Computed values

According to DFT-r2SCAN, Zn3Pt13 (Amm2) has an electrons per atom (filled shells, Pt 5d) of 9.0, a band centre from the Fermi level (filled shells, Pt 5d) of -3.31 eV, an electrons per atom (filled shells, Zn 3d) of 10 and a band centre from the Fermi level (filled shells, Zn 3d) of -7.19 eV.
According to DFT-r2SCAN, Ga2RbCsAs2O7 (Imm2) has an electrons per atom (filled shells, Ga 4p) of 0.8, a band centre from the valence band top (filled shells, Ga 4p) of -3.85 eV, an electrons per atom (filled shells, As 4s) of 1.3, a band centre from the valence band top (filled shells, As 4s) of -6.89 eV, an electrons per atom (filled shells, As 4p) of 1.8 and a band centre from the valence band top (filled shells, As 4p) of -3.54 eV.
According to DFT-r2SCAN, RbGe3TaO9 (P-6c2) has an electrons per atom (filled shells, Rb 4p) of 6.0, a band centre from the valence band top (filled shells, Rb 4p) of -8.04 eV, an electrons per atom (filled shells, Ge 4s) of 0.5, a band centre from the valence band top (filled shells, Ge 4s) of -7.36 eV, an electrons per atom (filled shells, Ge 4p) of 0.9 and a band centre from the valence band top (filled shells, Ge 4p) of -4.05 eV.
At the DFT-r2SCAN level, GaNb4GeC2 (P-6m2) shows an electrons per atom (filled shells, Nb 4d) of 4.1, a band centre from the Fermi level (filled shells, Nb 4d) of -3.30 eV, an electrons per atom (filled shells, Ga 4s) of 1.1, a band centre from the Fermi level (filled shells, Ga 4s) of -6.45 eV, an electrons per atom (filled shells, Ga 4p) of 2.1 and a band centre from the Fermi level (filled shells, Ga 4p) of -2.84 eV.
According to DFT-r2SCAN, Gd3Si2S8Cl (C2/c) has an electrons per atom (filled shells, Cl 3p) of 5.5 and a band centre from the valence band top (filled shells, Cl 3p) of -1.81 eV.
According to DFT-r2SCAN, Ti5VGa2 (P-4m2) has an electrons per atom (filled shells, Ti 3d) of 2.9, a band centre from the Fermi level (filled shells, Ti 3d) of -1.38 eV, an electrons per atom (filled shells, V 3d) of 3.9, a band centre from the Fermi level (filled shells, V 3d) of -1.35 eV, an electrons per atom (filled shells, Ga 4s) of 1.2 and a band centre from the Fermi level (filled shells, Ga 4s) of -7.05 eV.
At the DFT-r2SCAN level, Pd4YSr2Ge3 (P-4m2) shows an electrons per atom (filled shells, Ge 4p) of 3.2 and a band centre from the Fermi level (filled shells, Ge 4p) of -2.81 eV.
At the DFT-r2SCAN level, BaAg2GaF8 (P-1) shows an electrons per atom (filled shells, Ga 4p) of 0.5, a band centre from the valence band top (filled shells, Ga 4p) of -4.88 eV, an electrons per atom (filled shells, F 2p) of 5.7 and a band centre from the valence band top (filled shells, F 2p) of -3.50 eV.
At the r²SCAN+U level, Sn2Ti3Mn3O16 (Cm) shows an electrons per atom (filled shells, Mn 3d) of 4.8, a band centre from the valence band top (filled shells, Mn 3d) of -3.83 eV, an electrons per atom (filled shells, Ti 3d) of 1.9, a band centre from the valence band top (filled shells, Ti 3d) of -3.33 eV, an electrons per atom (filled shells, Sn 5s) of 0.6 and a band centre from the valence band top (filled shells, Sn 5s) of -6.46 eV.
At the r²SCAN+rVV10 level, C10H10FNO3S (P-1) shows an electrons per atom (filled shells, N 2p) of 3.6, a band centre from the valence band top (filled shells, N 2p) of -5.84 eV, an electrons per atom (filled shells, S 3p) of 2.7, a band centre from the valence band top (filled shells, S 3p) of -4.55 eV, an electrons per atom (filled shells, F 2p) of 5.3 and a band centre from the valence band top (filled shells, F 2p) of -6.05 eV.
According to DFT-r2SCAN, Sr2Pd2Au (Immm) has an electrons per atom (filled shells, Pd 4d) of 9.6, a band centre from the Fermi level (filled shells, Pd 4d) of -2.67 eV, an electrons per atom (filled shells, Au 5d) of 9.8 and a band centre from the Fermi level (filled shells, Au 5d) of -4.58 eV.
According to DFT-r2SCAN, NaPb2RhO6 (R3) has an electrons per atom (filled shells, O 2p) of 4.9 and a band centre from the Fermi level (filled shells, O 2p) of -3.35 eV.
At the DFT-r2SCAN level, Fe2MnV3 (P4/mmm) shows an electrons per atom (filled shells, V 3d) of 3.9, a band centre from the Fermi level (filled shells, V 3d) of -2.26 eV, an electrons per atom (filled shells, Mn 3d) of 5.8, a band centre from the Fermi level (filled shells, Mn 3d) of -2.74 eV, an electrons per atom (filled shells, Fe 3d) of 6.7 and a band centre from the Fermi level (filled shells, Fe 3d) of -3.28 eV.
At the DFT-r2SCAN level, ZnPd2La (Pnma) shows an electrons per atom (filled shells, La 5d) of 2.2, a band centre from the Fermi level (filled shells, La 5d) of -2.53 eV, an electrons per atom (filled shells, La 4f) of 0.2, a band centre from the Fermi level (filled shells, La 4f) of -2.21 eV, an electrons per atom (filled shells, Pd 4d) of 9.4 and a band centre from the Fermi level (filled shells, Pd 4d) of -3.10 eV.
At the r²SCAN+rVV10 level, HgAs2 (P-3m1) shows an electrons per atom (filled shells, Hg 5d) of 10, a band centre from the valence band top (filled shells, Hg 5d) of -6.21 eV, an electrons per atom (filled shells, As 4s) of 1.8, a band centre from the valence band top (filled shells, As 4s) of -10.81 eV, an electrons per atom (filled shells, As 4p) of 3.2 and a band centre from the valence band top (filled shells, As 4p) of -3.87 eV.
According to DFT-r2SCAN, Ga2GeSe4 (Cccm) has an electrons per atom (filled shells, Se 4p) of 4.4 and a band centre from the valence band top (filled shells, Se 4p) of -2.23 eV.
At the DFT-r2SCAN level, SnIr5Mg2B2 (P4/mbm) shows an electrons per atom (filled shells, B 2p) of 2.6 and a band centre from the Fermi level (filled shells, B 2p) of -5.48 eV.
According to DFT-r2SCAN, Pd8AsP2 (C2/m) has an electrons per atom (filled shells, Pd 4d) of 9.2, a band centre from the Fermi level (filled shells, Pd 4d) of -3.29 eV, an electrons per atom (filled shells, As 4s) of 1.6, a band centre from the Fermi level (filled shells, As 4s) of -12.16 eV, an electrons per atom (filled shells, As 4p) of 3.5 and a band centre from the Fermi level (filled shells, As 4p) of -4.81 eV.
According to r²SCAN+rVV10, C12H13N5O2 (P-1) has an electrons per atom (filled shells, N 2p) of 3.5 and a band centre from the valence band top (filled shells, N 2p) of -4.96 eV.
At the DFT-r2SCAN level, ScCoAs (P-62m) shows an electrons per atom (filled shells, Sc 3d) of 2.0, a band centre from the Fermi level (filled shells, Sc 3d) of -2.78 eV, an electrons per atom (filled shells, Co 3d) of 7.9, a band centre from the Fermi level (filled shells, Co 3d) of -2.03 eV, an electrons per atom (filled shells, As 4s) of 1.5 and a band centre from the Fermi level (filled shells, As 4s) of -12.32 eV.
According to r²SCAN+rVV10, RbCmPo2 (R-3m) has an electrons per atom (filled shells, Po 6p) of 4.7 and a band centre from the valence band top (filled shells, Po 6p) of -1.60 eV.
At the r²SCAN+rVV10 level, Te2SO7 (Pmn21) shows an electrons per atom (filled shells, Te 5s) of 1.5, a band centre from the valence band top (filled shells, Te 5s) of -8.25 eV, an electrons per atom (filled shells, Te 5p) of 1.8, a band centre from the valence band top (filled shells, Te 5p) of -4.91 eV, an electrons per atom (filled shells, S 3p) of 1.2 and a band centre from the valence band top (filled shells, S 3p) of -6.37 eV.
At the r²SCAN+rVV10 level, C9H4FeN2O4 (P21/c) shows an electrons per atom (filled shells, Fe 3d) of 6.2, a band centre from the valence band top (filled shells, Fe 3d) of -3.05 eV, an electrons per atom (filled shells, C 2p) of 2.2, a band centre from the valence band top (filled shells, C 2p) of -6.85 eV, an electrons per atom (filled shells, O 2p) of 4.7 and a band centre from the valence band top (filled shells, O 2p) of -5.77 eV.
At the r²SCAN+rVV10 level, RbAgTe (P63/mmc) shows an electrons per atom (filled shells, Rb 4p) of 6.0, a band centre from the valence band top (filled shells, Rb 4p) of -11.55 eV, an electrons per atom (filled shells, Ag 4d) of 9.9, a band centre from the valence band top (filled shells, Ag 4d) of -4.27 eV, an electrons per atom (filled shells, Te 5s) of 1.8 and a band centre from the valence band top (filled shells, Te 5s) of -10.85 eV.
At the DFT-r2SCAN level, Ba2Pt2Ge (C2/c) shows an electrons per atom (filled shells, Ba 5p) of 6.0, a band centre from the Fermi level (filled shells, Ba 5p) of -13.91 eV, an electrons per atom (filled shells, Pt 5d) of 9.2, a band centre from the Fermi level (filled shells, Pt 5d) of -3.21 eV, an electrons per atom (filled shells, Ge 4s) of 1.7 and a band centre from the Fermi level (filled shells, Ge 4s) of -8.53 eV.
According to DFT-r2SCAN, KAu4Sn2 (I-4c2) has an electrons per atom (filled shells, Sn 5p) of 3.0 and a band centre from the Fermi level (filled shells, Sn 5p) of -3.41 eV.
According to DFT-r2SCAN, PtPdLaCa (Amm2) has an electrons per atom (filled shells, La 5d) of 2.2, a band centre from the Fermi level (filled shells, La 5d) of -2.59 eV, an electrons per atom (filled shells, La 4f) of 0.2, a band centre from the Fermi level (filled shells, La 4f) of -2.48 eV, an electrons per atom (filled shells, Pd 4d) of 9.4 and a band centre from the Fermi level (filled shells, Pd 4d) of -3.23 eV.
At the r²SCAN+rVV10 level, Tl2GeAs2S6 (P-3) shows an electrons per atom (filled shells, As 4s) of 1.7, a band centre from the valence band top (filled shells, As 4s) of -10.67 eV, an electrons per atom (filled shells, As 4p) of 2.8, an electrons per atom (filled shells, S 3p) of 4.5 and a band centre from the valence band top (filled shells, S 3p) of -2.52 eV.
According to r²SCAN+rVV10, MnRbSbSe3 (Cmc21) has an electrons per atom (filled shells, Rb 4p) of 6.0, a band centre from the valence band top (filled shells, Rb 4p) of -11.23 eV, an electrons per atom (filled shells, Mn 3d) of 5.3, a band centre from the valence band top (filled shells, Mn 3d) of -3.02 eV, an electrons per atom (filled shells, Sb 5s) of 1.9 and a band centre from the valence band top (filled shells, Sb 5s) of -8.42 eV.
At the DFT-r2SCAN level, TiLaOSe2 (C2/m) shows an electrons per atom (filled shells, O 2p) of 4.8, a band centre from the valence band top (filled shells, O 2p) of -4.81 eV, an electrons per atom (filled shells, Se 4p) of 4.6 and a band centre from the valence band top (filled shells, Se 4p) of -3.33 eV.
According to DFT-r2SCAN, CoY6As2 (Imm2) has an electrons per atom (filled shells, As 4p) of 4.0 and a band centre from the Fermi level (filled shells, As 4p) of -3.32 eV.
According to DFT-r2SCAN, SrCuGaAl (R3m) has an electrons per atom (filled shells, Cu 3d) of 9.7, a band centre from the Fermi level (filled shells, Cu 3d) of -3.53 eV, an electrons per atom (filled shells, Ga 4s) of 1.3, a band centre from the Fermi level (filled shells, Ga 4s) of -6.24 eV, an electrons per atom (filled shells, Ga 4p) of 2.7 and a band centre from the Fermi level (filled shells, Ga 4p) of -2.58 eV.